Simulation summary

When the etch step (*N)2(*NH)SiCl + HF(g) + H2O(g) → (*N)2SiClF + *NH2 + H2O(g) (HF breaking the Si-N back bond (to *NH), with H2O as the proton's relay) on β-Si3N4(0001) with Cl and NH coverages of 6.0 and 6.0 nm⁻² (1.50 nm² surface cell) is calculated with rev-vdW-DF2//r²SCAN+rVV10 (remark: not checked against measurements; the path runs on past a lower adduct), the overall reaction energy (isolated reactants to isolated products) is 1.24 eV, the reaction energy ΔE_r (free reactants to adsorbed products, desorption excluded) is 1.04 eV and the desorption energy E_des of the volatile product is 0.21 eV.

We ran rev-vdW-DF2 on r²SCAN+rVV10 geometries on the reaction Si-O + HBr → Si-Br + H-O of one molecule with one Si-O bond in amorphous-phase La2Si2O7 (at one typical 1.63 Å bond of the attacked SiO4 unit, leaving O shared by 1 Si and 2 La, its other bonds at 103° and 134° to this one) (remark: the same calculation in r2SCAN+rVV10 missed its lab check on reaction energies; a learned potential made the glass; other bonds change too; the search is unsure in glasses with a metal; the molecule splits at another bond first) and found that its reaction energy relative to the gas-phase molecule and the pristine glass (negative = exothermic) is 0.92 eV.

When HCO(ads) → CO(ads) + H(ads) on Ti5Si3(0001) with mixed Si/Ti termination is calculated with rev-vdW-DF2 (remark: not checked against measurements; the program warned about an electronic state), the reaction energy for separately adsorbed reactants and products is -0.54 eV.

When the reaction Al(C2H5)(Cp)* → Al(Cp)* + C2H5* on Al/Ru-terminated RuAl(110) is calculated with rev-vdW-DF2 (remark: this method puts whole depositions too far uphill; an adsorbate's ring lies on the surface, and has nearly left its metal), the reaction energy for separately adsorbed reactants and products is 0.18 eV.

When the reaction Si-N + HCl → Si-Cl + H-N of one molecule with one Si-N bond in a-SiCN:H with 21 at.% H (modeled as Si46N32C26H28) (one representative bond, r = 1.73 Å, attacked atom Si (neighbors H ×1, N ×2, C ×1), leaving atom N (neighbors Si ×3, angles to the bond 123°/126°)) is calculated with rev-vdW-DF2 on r²SCAN+rVV10 geometries (remark: the same calculation in r2SCAN+rVV10 missed its lab check on reaction energies; the glass is a bond-switching model; other bonds change too; this glass's gap and easiest reactions may be those of defects; the molecule splits at another bond first; the attacked bond doesn't fully break), the reaction energy relative to the gas-phase molecule and the pristine glass (negative = exothermic) is 2.22 eV.

When cyclo[CCCH2CH2CHCHCH2CH2]* → cyclo[CCCH2CH2CCHCH2CH2]* + H* on Ir(100) is calculated with RPBE//rev-vdW-DF2 (remark: not checked against measurements), the reaction energy for separately adsorbed reactants and products is -0.45 eV.

When the dissociation of adsorbed HCOOH into adsorbed HCOO and H on N(CH3)2-precovered Mo(110) (2.7 N(CH3)2 per nm²) (surface cell area 1.12 nm²) is calculated with rev-vdW-DF2 (remark: not checked against measurements), the reaction energy for separately adsorbed reactants and products is -1.42 eV.

We ran rev-vdW-DF2 on r²SCAN+rVV10 geometries on the reaction Si-H + H2 → Si-H + H2 of one molecule with one Si-H bond in amorphous hydrogenated silicon-rich nitride (SiN:H) with 13 atomic percent hydrogen (simulation cell Si52N56H16) (at one 1.5 Å bond picked for a low transition state, with the attacked Si bonded to 1 H, 1 N and 2 Si, and the leaving H to 1 Si) (remark: the same calculation in r2SCAN+rVV10 missed its lab check on reaction energies; the glass is a bond-switching model; an exchange, so it measures only a rearrangement of the glass; the search may have missed a lower form) and found that its reaction energy E_rxn (w.r.t. the isolated molecule and bare glass, by-product outgassed, negative if downhill) is 0.00 eV.